1. MoSbF6 (P-3): TASK (remark: not the ground state) total magnetic moment per atom 0.37 μB per atom
2. Mn5In2Al (I4/mmm): r2SCAN-L total magnetic moment per atom 1.32 μB per atom
3. Mn2Ir (Fd-3m): BEEF-vdW total magnetic moment per atom 0.70 μB per atom
4. CrPt2In (P4/mmm), (001)-plane biaxial strain: -1.2%: r2SCANh total magnetic moment per atom 0.00 μB per atom
5. Pt2CoNi9 (P4/mmm), fixed Mn2CoNi9 cell: DFT-r2SCAN total magnetic moment per atom 0.76 μB per atom
6. Au5Ni2 (I4/mmm), at 2 GPa: DFT-PBEsol (remark: doubtful) total magnetic moment per atom 0.11 μB per atom
7. Y2Co3RuGe4 (P-4m2): WC (remark: doubtful) total magnetic moment per atom 0.08 μB per atom
8. Ta3WFe2 (P4/mmm): DFT-r2SCAN total magnetic moment per atom 0.35 μB per atom
9. ε-Co3N, FM ordering: DFT-r2SCAN total magnetic moment per atom 0.93 μB per atom
10. Mn4FeCoAl6 (Amm2): DFT-HSE06 total magnetic moment per atom 1.52 μB per atom
11. MnCoNi4 (Pmmm): SCAN+rVV10 total magnetic moment per atom 1.31 μB per atom
12. RhCo3Ag3Cu (P-4m2), -2.25% biaxial strain in the (110) plane, other dimensions held: DFT-PBEsol total magnetic moment per atom 0.72 μB per atom
13. PtFePdNi (P2/m): DFT-PBEsol total magnetic moment per atom 1.08 μB per atom
14. UPt4B (P6/mmm), (11-20)-plane biaxial strain: +1%: DFT-PBEsol total magnetic moment per atom 0.35 μB per atom
15. L10 CoNi (P4/mmm), started as Cmmm: r2SCAN+SOC total magnetic moment per atom 1.27 μB per atom [observed: Co0.5Ni0.5 (alloy, fcc, Fm-3m): saturation moment per atom = 1.173 μB (298 K)]
16. Mn3Pt (P-4m2), -1.6% [100] uniaxial strain: DFT-PBEsol total magnetic moment per atom 0.00 μB per atom
17. EuSrTi2O6 (I-42m), at 4 GPa: DFT-r2SCAN total magnetic moment per atom 0.69 μB per atom
18. Ba2IrCoCd4 (Amm2): DFT (LDA) total magnetic moment per atom 0.10 μB per atom
19. Ni3Co2 (C2/c): DFT-HSE06 total magnetic moment per atom 1.26 μB per atom
20. Mn3IrRhSe8 (Cm), at 2 GPa: DFT-HSE06 (remark: not the ground state) total magnetic moment per atom 0.85 μB per atom
21. Mg2LaSmCu4 (P-6m2): optB88-vdW+U total magnetic moment per atom 0.76 μB per atom
22. LiMn2Rh3 (P4/mmm): DFT-r2SCAN total magnetic moment per atom 1.27 μB per atom
23. CoNi4Au3 (Cmmm): HISS (remark: doubtful: the cell isn't fully relaxed) total magnetic moment per atom 0.75 μB per atom
24. MnFe5Pt2 (Pmmm): DFT-r2SCAN total magnetic moment per atom 2.43 μB per atom
25. FeCoAl2 (P4/mmm): SCAN+rVV10 (remark: doubtful) total magnetic moment per atom 0.33 μB per atom
26. AgFeS2 (I-4): AK13 total magnetic moment per atom 0.00 μB per atom
27. SmOF (P4/nmm): DFT-HSE06 total magnetic moment per atom 1.67 μB per atom
28. Rh5Co (P-3m1), +1% biaxial strain in the (0001) plane: DFT-HSE06 total magnetic moment per atom 0.58 μB per atom
29. ScNbMnFe (P42/mmc): TM total magnetic moment per atom 0.06 μB per atom
30. NaTbO2 (C2/m), ordered P2/m structure with 50% unlike-atom pairs: DFT-r2SCAN total magnetic moment per atom 1.50 μB per atom
31. PrVOSe2 (C2/m), (001)-plane biaxial strain: -1.5%: optPBE-vdW total magnetic moment per atom 0.80 μB per atom
32. MnRhNiZn (Pmmm): DFT-PBEsol total magnetic moment per atom 1.04 μB per atom